compound	symmetry	case	theory	remark	result
Pm-3m TbHg(100)/Fd-3m MgAl2O4(100) interface	-	-	r2SCAN+rVV10	-	interfacial dipole shift -0.32 eV
AgMg2InSe4	Cm	-	GW (G₀W₀@r2SCAN)	-	calculated min. direct gap 1.57 eV; calculated E_gap with SO coupling 1.56 eV; calculated spin-orbit-corrected direct band-gap energy 1.56 eV
Ba4Ga2O7	P21/c, no. 14	native gallium interstitial (Ga_{i}), under the most favorable growth conditions for the defect	r2SCAN with HSE06 band edges	-	formation energy (E_F = E_g/2) 1.28 eV
FeMg14O16V	Pmmm, no. 47	-	DFT-r2SCAN	-	lowest magnon velocity 0.65 km/s
La3PtSb	Pnma, no. 62	-	r2SCAN+rVV10	-	principal EFG component V_zz at the Pt site -20.8 ×10²¹ V/m²; asymmetry parameter of the electric field gradient at Pt 0.51
Ga2LaPd2Y	P-3m1, no. 164	neutral palladium vacancy (VPd), Pd-rich growth conditions	DFT-r2SCAN	-	unrelaxed defect formation energy 2.44 eV
Br5Cl2Cs3Hg2	I4/mmm, no. 139	-	r2SCAN+rVV10	-	principal EFG component V_zz at the Hg site -5.44 ×10²¹ V/m²; asymmetry parameter of the electric field gradient at Hg 0.00; abs(C_Q) for Hg 50.9 MHz; highest zero-field quadrupole resonance frequency of the Hg nuclei 25.5 MHz
LuP3O9	Cc	-	DFT-r2SCAN	-	Lu rms displacement from equilibrium along a, ⟨u_a²⟩^(1/2), at 298 K 0.078 Å; rms displacement of Lu along the b axis at 298 K 0.085 Å; rms vibrational amplitude of lutetium in the c direction at 298 K 0.082 Å; P rms displacement from equilibrium along a, ⟨u_a²⟩^(1/2), at 298 K 0.085 Å; rms displacement of P along the b axis at 298 K 0.086 Å; rms vibrational amplitude of phosphorus in the c direction at 298 K 0.086 Å
HgI2Sn	R3m, no. 160	-	r2SCAN+rVV10	-	principal EFG component V_zz at the Hg site -1.99 ×10²¹ V/m²; asymmetry parameter of the electric field gradient at Hg 0.00; abs(C_Q) for Hg 18.6 MHz; highest zero-field quadrupole resonance frequency of the Hg nuclei 9.32 MHz
InO4V-V	-	chlorine replacing oxygen (Cl_{O}), at (0.25, 0.12, 0.61), Wyckoff 4g, synthesis conditions most conducive to this defect	r2SCAN with HSE06 band edges	further charges may be stable	energy of formation for net charge +1 with the electron chemical potential at the VBM -0.70 eV
Ga2Mg2S5	P-3m1, no. 164	-	r2SCAN with spin–orbit coupling	-	S_undoped(900 K) -794 uV/K
As2BaPd	Cmcm, no. 63	-	r2SCAN with spin–orbit coupling	The undoped crystal's own electrons and holes change the coefficient by 10 μV/K or more up to 10²¹ per cm³ at 300 K, up to 10²¹ at 600 K and up to 10²¹ at 900 K, and the second set's often at heavier doping and lower temperature too. Those values, of which some even have their sign reversed, hang on the overlap, and on giving electrons and holes the same relaxation time. r2SCAN can close a real gap	thermoelectric power of the undoped crystal parallel to the b axis at 300 K -7 uV/K
F-43m ZnSe(110)/Fm-3m PbSe(100) heterojunction	-	-	r2SCAN+rVV10 with HSE06 band edges	this method missed its lab check	ΔE_c (ZnSe relative to PbSe) 1.11 eV
C11H8AuCl2N	Cc	-	r2SCAN+rVV10	-	asymmetry parameter of the electric field gradient at N 0.33; principal EFG component V_zz at the Au site 21.1 ×10²¹ V/m²; asymmetry parameter of the electric field gradient at Au 0.44
AuPdY2	P4/mmm, no. 123	-	DFT-r2SCAN	-	abs(C_Q) for Pd 1.97 MHz; highest zero-field quadrupole resonance frequency of the Pd nuclei 0.590 MHz
Co5Ni6Pd	Cmmm, no. 65	-	r2SCAN with spin–orbit coupling	-	m_orb(Pd) for M ∥ c 0.025 μ_B; orbital moment per Pd atom (M ∥ a) 0.029 μ_B